Calculated properties

Calculations on Gd2S3-type yttria with mBEEF yield a computed band gap of 3.48 eV. As measured, Y2O3 (cubic, Ia-3) has a band gap of 5.6 eV.
With HSE06, we obtain for the (100) surface of CaMnF6 in C2/m (3.9 Å film) a computed band gap of 4.62 eV.
Calculations on SrTl in Pm$\bar{3}$m, No. 221 with r²SCAN yield a computed band gap of 0.00 eV.
Calculations on the (100) facet of tetragonal yttrium oxychloride in P4/nmm, No. 129 (5.8 Å film) with HSE06@PBE yield a computed band gap of 5.37 eV.
With r2SCAN+rVV10, we obtain for the (110) facet of Cs$_{2}$KCrBr$_{6}$ in Fm$\bar{3}$m, No. 225 (7.9 Å film) a computed band gap of 2.15 eV.
With HSE06, we obtain for the (100) facet of CoPt$_{2}$Ni in I4/mmm, No. 139 (5.7 Å film) a computed band gap of 0.00 eV.
Calculations on the (110) facet of FeCoAl$_{2}$ in Fm$\bar{3}$m, No. 225 (8.0 Å film) with r²SCAN yield a computed band gap of 0.00 eV.
With HISS, we obtain for NbMn in Pm$\bar{3}$m, No. 221 a computed band gap of 0.00 eV.